Calculated properties

formula & symmetry & theory & shear modulus [GPa] & elastic modulus (E) [GPa] & measured \\
\hline
vaterite-type GdBO$_{3}$ & C2/c & r2SCAN meta-GGA & 95 & 241 & - \\
CuSn2As3 & Cc & r2SCAN meta-GGA & 33 & 83 & - \\
rhombohedral Fe$_{3}$Ge$_{2}$ & R$\bar{3}$m & r2SCAN meta-GGA & 66 & 168 & - \\
cubic Ti$_{3}$Zn$_{2}$O & P4$_{1}$32 & r2SCAN meta-GGA & 101 & 248 & - \\
BiInO3 & Pnma & r2SCAN+rVV10 & 62 & 164 & - \\
monoclinic As$_{2}$Cl & C2/m & r2SCAN+rVV10 & 12 & 30 & - \\
CuFeO3 & R-3 & r2SCAN+U+rVV10 & 92 & 242 & - \\
La2Ni4AlSi3 & P-4m2 & r2SCAN meta-GGA & 54 & 142 & - \\
cubic CeSb & Fm$\bar{3}$m & r2SCAN meta-GGA & 33.2 & 82 & - \\
tetragonal Ca$_{5}$Si$_{3}$F & I4/mcm & r2SCAN meta-GGA & 36 & 87 & - \\
triclinic MgZnNiMnTi$_{4}$O$_{12}$ & P1 & r2SCAN+U & 80 & 209 & - \\
Ti8C3N2 & C2/m & r2SCAN meta-GGA & 117 & 288 & - \\
tetragonal LiCa$_{2}$C$_{3}$H & P4/mbm & r2SCAN+rVV10 & 46 & 115 & - \\
tetragonal Ti$_{5}$Ni$_{3}$ & P4/mmm & r2SCAN+rVV10 & 59 & 156 & - \\
orthorhombic Ba$_{3}$Zn$_{8}$ & Immm & r2SCAN meta-GGA & 7 & 20 & - \\
zinc-blende CdSe & - & r2SCAN+rVV10 & 14 & 40 & CdSe (F-43m): Young's modulus = 53 GPa (film, on GaSb (211)B substrate, nanoindentation); CdSe (P63mc): shear modulus = 15.3 GPa \\
tetragonal FeAl$_{5}$ & I4/mcm & r2SCAN meta-GGA & 54 & 136 & - \\
orthorhombic Sr$_{2}$BeO$_{3}$ & Cmce & r2SCAN meta-GGA & 56 & 144 & - \\
tetragonal Li$_{2}$CaGeO$_{4}$ & I$\bar{4}$2m & r2SCAN meta-GGA & 51 & 130 & - \\
rock-salt ScBi & Fm$\bar{3}$m & r2SCAN meta-GGA & 36 & 92 & - \\
Sr3In(BO3)3 & R-3 & r2SCAN meta-GGA & 47 & 119 & - \\
orthorhombic BiSbSe$_{3}$ & - & r2SCAN+rVV10 & 15 & 39 & - \\
Ba3SnRuO7 (barium tin ruthenium oxide) & I4mm, no. 107 & r2SCAN meta-GGA & 66 & 169 & - \\
A15 Mo$_{3}$Ir & - & DFT-LDA & 119 & 317 & - \\
SrGeN & P4/nmm & r2SCAN meta-GGA & 30 & 78 & - \\
skutterudite NiAs$_{3}$ & - & r2SCAN+rVV10 & 59 & 149 & - \\
B20 AuBe & - & r2SCAN meta-GGA & 49 & 134 & - \\
YCuSn2 & P4/nmm & r2SCAN meta-GGA & 38 & 96 & - \\
Sn5S6 & P-1 & r2SCAN meta-GGA & 9 & 24 & - \\
AlSb2Se2Cl4 & P-1 & r2SCAN meta-GGA & 4 & 11 & - \\
monoclinic Ca$_{2}$CrNbO$_{6}$ & P2$_{1}$/c & r2SCAN meta-GGA & 104 & 262 & - \\
cubic Be$_{2}$C & Fm$\bar{3}$m & r2SCAN meta-GGA & 243 & 524 & Young's modulus = 313.81 GPa (293 K) \\